Simulation summary

formula	symmetry	case	functional	remark	result	experimental value
W<sub>2</sub>Ti<sub>2</sub>C<sub>3</sub>	C2/m	-	Eliashberg theory (on r2SCAN's linear response, with PBEsol's spin-orbit correction)	-	γ (r2SCAN, with SOC correction if any) 7.39 mJ/(mol K²); anisotropic Eliashberg T<sub>c</sub> (r2SCAN, with any spin-orbit correction) 0.5 K; total EPC strength 0.40; isotropic Eliashberg T<sub>c</sub> 0.4 K; clean-limit London penetration depth (r2SCAN, with any spin-orbit correction) 60 nm; clean-limit coherence length 1033 nm	-
NiMg<sub>3</sub>O<sub>4</sub>	Pm-3m	-	r2SCAN+DMFT at 600 K with no U on the anions, paramagnetic, at long wavelengths	-	DMFT refractive index n in the long-wavelength limit 1.797	-
Ta4CN	P-3m1	-	DFT-r2SCAN	-	root-mean-square band velocity at E<sub>F</sub> 6.39 10⁵ m/s; ω<sub>p</sub>,a 5.18 eV; plasma frequency along the b axis 5.18 eV; c-axis plasma frequency 6.06 eV	-
Cr<sub>2</sub>ZnTe<sub>4</sub>	Fd-3m	-	r2SCAN+rVV10	-	net magnetization 0.9 μB/atom	-
(10-17)-oriented AgY<sub>2</sub>Te surface	R-3m	-	DFT-r2SCAN	-	E<sub>surf</sub> 0.8 J/m2	-
PdSr	Cmcm	-	linear response in r2SCAN	-	total EPC strength 0.11	-
murdochite-type MnNi<sub>6</sub>O<sub>8</sub>	-	gap: own, wavelength: 589, thickness: 200	r2SCAN+U with independent particles and r2SCAN+U's gap, at long wavelengths	-	n(0) (IPA) 2.35; Δn(ω→0) in the IPA 0.006	-
SnAlGaTe	Cc	-	r2SCAN+rVV10	-	bulk elastic modulus 47 GPa	-
Tl2PdSe2	Pbam	-	r2SCAN+rVV10	-	shear modulus μ 11 GPa; Young's modulus 31 GPa	-
Sc3AlO6	Ia-3	-	DFT-HSE06	-	V/N 11 Å3/atom	-
ordered Mg<sub>0.75</sub>Cd<sub>0.25</sub>O	Pmn2<sub>1</sub>	-	AMSET without the carriers' screening of phonons (r2SCAN's bands fitted to HSE06's, with spin-orbit coupling)	-	relative contribution of polar optical phonons to electron scattering in the pure crystal at 900 K 87 %; best-to-worst-axis S²σ ratio at 900 K from AMSET, at the electron concentration that maximizes the best-axis S²σ 1.0; peak n-type thermoelectric power factor S²σ at 900 K along the most favorable axis, from AMSET 2.7 μW/(cm K²); AMSET n-type conductivity at 900 K for n = 10¹⁹ cm⁻³ 18 S/cm; AMSET carrier mobility at an n-type doping level of 10¹⁹ cm⁻³ and T = 900 K 11 cm²/Vs	-
Ba2Sc2O5	Pbam	-	DFT-r2SCAN	-	electronic contribution to the dielectric constant from r2SCAN 4.10	-
LiNbO3-type lithium tantalate	-	-	DFT-HSE06	-	theoretical bandgap energy 5.4 eV	band gap 4.7 eV
YScB<sub>2</sub>O<sub>6</sub>	R-3	-	DFT-HSE06	-	lattice thermal conductivity along the most conductive direction at room temperature from the Boltzmann transport equation with HSE06 10.14 W/(m K)	-
TlCsTe<sub>5</sub>	Cmcm	-	r2SCAN+rVV10	-	theoretical bandgap energy 0.4 eV	-
In<sub>2</sub>TeSe<sub>4</sub>	I4/m	-	r2SCAN with independent particles and HSE06's gap, where absorption reaches 1 per μm	by direct transitions alone, 0.16 eV above the indirect gap	absorption onset (α = 1 μm⁻¹) 2.21 eV	-